Computed values

compound	method	log₁₀[ρ_c/(Ω cm²)]
phosphorus dopant replacing silicon at film site 4, next to 5 Ti and 3 Si atoms, in sample 14 of an amorphous Ti₀.₅₀Si₀.₅₀ contact to silicon	a tunnelling model on r2SCAN (VASP, relaxed)	-9.25
gallium dopant replacing silicon at site 1 of atomic plane 3 (coordinated by 4 Si) at the interface between silicon and amorphous Zr₀.₅₀Si₀.₅₀, sample 3	a tunnelling model on HSE06 (VASP, unrelaxed)	-9.04
boron dopant replacing silicon at site 1 of atomic plane 3 (coordinated by 4 Si) at the interface between silicon and amorphous Ti₀.₅₀Si₀.₅₀, sample 28	a tunnelling model on r2SCAN (our DFT code, unrelaxed)	-9.21
S for Ge in the film (site 10, with 8 Ti and 1 Si as neighbours) at a contact of amorphous Ti0.62(Si,Ge)0.38 on Si0.5Ge0.5, sample 1	a tunnelling model on r2SCAN (VASP, relaxed)	-8.93
selenium dopant replacing silicon at site 3 of atomic plane 2 (coordinated by 4 Si) at the interface between silicon and amorphous Ti₀.₃₃Si₀.₆₇, sample 1	a tunnelling model on r2SCAN (VASP, relaxed)	-9.30
As for Si in the film (site 7, with 7 Ti, 2 Ge and 1 Si as neighbours) at a contact of amorphous Ti0.50(Si,Ge)0.50 on Si0.5Ge0.5, wide sample 3	a tunnelling model on HSE06+SOC	-8.80
substitutional P on Si site 1 (3 Ge and 1 Si neighbours) in plane 1 of the a-Ti₀.₅₀(Si,Ge)0.50/Si₀.₅Ge₀.₅ contact (wide sample 10)	a tunnelling model on r2SCAN (VASP, relaxed)	-8.95
Sb substituting for Si in atomic plane 4 of the interface between amorphous Ti₀.₅₀(Si,Ge)0.50 and Si₀.₅Ge₀.₅ (site 2, coordinated by 1 Ge and 3 Si, sample 9)	a tunnelling model on r2SCAN (VASP, relaxed, spin orbit: False)	-9.52
S dopant occupying Si site 2 in the amorphous Ti₀.₅₀Si₀.₅₀ contact film on Si (wide sample 8, neighboring atoms: 5 Ti and 1 Si)	a tunnelling model on r2SCAN (VASP, relaxed, force limit: 0.01)	-9.11
aluminum dopant replacing silicon at film site 7, next to 6 Ti and 2 Si atoms, in sample 1 of an amorphous Ti₀.₅₀Si₀.₅₀ contact to silicon	a tunnelling model on r2SCAN (VASP, relaxed)	-8.55
antimony dopant replacing silicon at site 1 of atomic plane 4 (coordinated by 4 Si) at the interface between silicon and amorphous Zr₀.₅₀Si₀.₅₀, sample 2	a tunnelling model on r2SCAN (VASP, unrelaxed)	-9.50
Sb for Si in the film (site 1, with 1 Ni and 3 Si as neighbours) at a contact of amorphous Ni0.50Si0.50 on Si, sample 3	a tunnelling model on r2SCAN (VASP, relaxed)	-9.00
B substituting for Si in atomic layer 2 of the interface between amorphous Ti₀.₅₀(Si,Ge)0.50 and Si₀.₅Ge₀.₅ (site 4, coordinated by 2 Ti and 3 Si, sample 13)	a tunnelling model on r2SCAN (VASP, relaxed)	-9.07
Ga for Ge in the film (site 7, with 7 Ti and 1 Ge as neighbours) at a contact of amorphous Ti0.50Ge0.50 on Ge, sample 1	a tunnelling model on r2SCAN (VASP, relaxed, force limit: 0.01)	-9.10
As for Ge in the film (site 12, with 7 Ti as neighbours) at a contact of amorphous Ti0.50Ge0.50 on Ge, sample 2	a tunnelling model on HSE06+SOC	-9.06
indium interstitial at site 2 (2 Ti and 6 Si neighbours) in an amorphous Ti₀.₅₀Si₀.₅₀ contact layer on silicon (sample 21)	a tunnelling model on r2SCAN (VASP, relaxed, spin orbit: False)	-8.95
In substituting for Si in atomic plane 3 of the interface between amorphous Ti₀.₅₀(Si,Ge)0.50 and Si₀.₅Ge₀.₅ (site 1, coordinated by 3 Ge and 1 Si, sample 4)	a tunnelling model on HSE06+SOC	-9.08
gallium dopant replacing silicon at site 1 of atomic plane 2 (coordinated by 4 Si) at the interface between silicon and amorphous Ti₀.₅₀Si₀.₅₀, sample 14	a tunnelling model on r2SCAN (VASP, relaxed)	-8.92
tin dopant replacing silicon at site 1 of atomic plane 4 (coordinated by 4 Si) at the interface between silicon and amorphous Mo₀.₃₃Si₀.₆₇, sample 2	a tunnelling model on r2SCAN (VASP, relaxed)	-9.26
substitutional Sb on Si site 1 (4 Pt neighbors) in the amorphous Pt₀.₅₀Si₀.₅₀ contact film on Si (sample 2)	a tunnelling model on r2SCAN (VASP, relaxed)	-8.86
tin interstitial at site 2 (1 Ti and 6 Si neighbours) in an amorphous Ti₀.₅₀Si₀.₅₀ contact layer on silicon (sample 4)	a tunnelling model on r2SCAN (VASP, relaxed, spin orbit: False)	-9.27
substitutional Sn on Ge site 5 of plane 2, with 3 Ge and 1 Si nearest neighbors, in wide sample 9 of an amorphous Ti₀.₅₀(Si,Ge)0.50 contact to Si₀.₅Ge₀.₅	a tunnelling model on r2SCAN (VASP, relaxed, force limit: 0.01)	-8.89
As substituting for Si in plane 4 (site 1, 4 Si neighbors) at the a-Ti₀.₅₀Si₀.₅₀/Si interface, wide sample 5	a tunnelling model on r2SCAN (VASP, relaxed)	-9.42
B in a void of the film (site 1, with 3 Ti and 5 Ge as neighbours) at a contact of amorphous Ti0.50Ge0.50 on Ge, sample 2	a tunnelling model on r2SCAN (VASP, relaxed)	-9.15
Ga for Si in plane 3 (site 1, with 4 Si as neighbours) at a contact of amorphous Ni0.50Si0.50 on Si, sample 3	a tunnelling model on HSE06+SOC	-9.34
S for Si in plane 1 (site 1, with 4 Si as neighbours) at a contact of amorphous Pt0.50Si0.50 on Si, sample 1	a tunnelling model on HSE06 (VASP, unrelaxed)	-9.24
arsenic dopant replacing silicon at site 1 of atomic plane 1 (coordinated by 4 Si) at the interface between silicon and amorphous Y₀.₃₃Si₀.₆₇, sample 4	a tunnelling model on r2SCAN (VASP, relaxed)	-9.20
antimony dopant replacing silicon at site 4 of atomic plane 3 (coordinated by 4 Si) at the interface between silicon and amorphous Ti₀.₆₂Si₀.₃₈, sample 2	a tunnelling model on r2SCAN (VASP, relaxed)	-9.30
sulfur dopant replacing germanium at film site 2, next to 2 Ni and 3 Ge atoms, in sample 3 of an amorphous Ni₀.₅₀Ge₀.₅₀ contact to germanium	a tunnelling model on HSE06+SOC	-9.15
selenium dopant replacing silicon at site 1 of atomic plane 1 (coordinated by 4 Si) at the interface between silicon and amorphous Ni₀.₅₀Si₀.₅₀, sample 3	a tunnelling model on r2SCAN (VASP, relaxed)	-9.37
Ga for Si in plane 2 (site 1, with 1 Ge and 3 Si as neighbours) at a contact of amorphous Ti0.33(Si,Ge)0.67 on Si0.5Ge0.5, sample 4	a tunnelling model on r2SCAN (VASP, relaxed)	-9.14
S for Si in plane 1 (site 3, with 1 Hf and 4 Si as neighbours) at a contact of amorphous Hf0.50Si0.50 on Si, sample 4	a tunnelling model on HSE06+SOC	-9.14